First-principles data

Compound & Case & Theory & Remark & Result \\
\hline
(0001) surface of β-Si3N4 with NH2 and NH coverages of 6.0 and 6.0 nm⁻² & N atom (in a molecule with no bond to the surface; bonded to 2 C and Mo; accepting an H bond from N; one of 2 alike) of intact adsorbed Mo(NtBu)2(NMe2)2, coverage = 0.67/nm2 & r²SCAN ΔSCF on r²SCAN+rVV10 geometries & its lab check passed, but had no case like this & N 1s core-level binding energy (CLBE, from the surface's pre-adsorption vacuum level, aligned to one measured peak) 402.51 eV; N 1s BE shift from the substrate signal 2.09 eV; N 1s initial-state shift vs. the substrate line 2.08 eV; relaxation contribution to the N 1s chemical shift with respect to the substrate peak 0.01 eV \\
CF2C(O)CHC(CF3)O* → CF3C(O)CHC(CF)O* + F* on Al/Cu-terminated η2-CuAl(001) (axes b < c < a) & - & r²SCAN+rVV10//rev-vdW-DF2 & the same calculation in rev-vdW-DF2 missed its lab check; no saddle, as the path falls straight to the products & top of the proposed energy profile, referenced to the adsorbed reactant 0.10 eV \\
H/Si(110) (H-capped everywhere but the reacting site) & band of the bend of SiH bonded to three Si (4 modes per cell) beside the reacting site before the step SiH3Cl(g) → SiH3* + Cl* (at two bonded surface atoms (bare Si and bare Si)), lateral cell size 1.3 nm² & rev-vdW-DF2 & not checked against measurements & I_IR per cell (E ⊥ surface) 2.3 km/mol \\
an N dangling bond (backed by three Ga) with added F near the interface of SiO2 on the polar faces of Al0.25Ga0.75N & 1.1 Å into the Al0.25Ga0.75N from interface 2, the N face, (000-1), of Al0.25Ga0.75N against SiO2 & r²SCAN & one site in one model; the site was built around H, so may be tight; a lower structure may be missing; not checked against measurements & energy released on binding a free F atom, with the defect in charge state 0 both before and after 2.02 eV; binding energy with respect to free atomic fluorine for a mid-gap Fermi level in Al0.25Ga0.75N (positive means favourable) 2.00 eV \\
clean β-Ga2O3(010) & ordered monolayer of the phosphonic acid C12H27O3P (R-PO(OH)2 → RPO3H* + H*, R = dodecyl, H* on a surface anion), grafting density 4.37 molecules/nm², 3 per simulation cell & optB88-vdW on rev-vdW-DF2 geometries & not checked against measurements; the uncoated surface has a lower, rebuilt form; protons moved, so the layer isn't quite the equation's product & energy change per molecule on reaction of the gas with the uncoated surface (negative if energy is released) -4.67 eV \\
Ti-doped Ge (Fd-3m, 3.12 at.% substitutional Ti, 1.4×10²¹ cm⁻³) & periodically repeated neutral dopants, lattice constants fixed at the undoped r2SCAN values, no SOC, L-point conduction band edge & r²SCAN & not checked against measurements & average energy of the resonant Ti d level in the conduction band (VBM = 0) 1.16 eV; lowest energy of the titanium d level in the conduction band, referenced to the top of the valence band 0.57 eV; top of the Ti d states in the conduction band, measured from the valence band maximum 2.89 eV; fractional occupation of the Ti d level in the conduction band 0.0 %; projection of the conduction-band Ti d level onto the Ti atom 60 % \\
the transition state of the gas-phase silylation ScCl3 + Si2Cl6 → Sc(SiCl3)Cl2 + SiCl4 & singlet path & ωB97X-D3(BJ) & - & Sc–Si Mayer BO (additional inter-reactant bond) 0.13; net Hirshfeld charge on the first reactant moiety -0.18 e \\
InP (indium(III) phosphide) & silicon–vacancy complex (SiIn–VP), charge 0, atom: P with 1 Si at 2.34 Å and 3 In at 2.57 to 2.59 Å, 2.3 Å from the defect & PBEsol ΔSCF on r²SCAN geometries & such values missed their lab check, which had only other elements; one k-point can split like atoms by about 0.3 eV & binding-energy shift of the P 2p photoemission peak from its position in the defect-free material 0.16 eV \\